1. Rb₂NiAs₂ [Cmcm, #63], element: Ni: r²SCAN+U+V (U and V by linear response) r2SCAN+U+V band gap 1.50 eV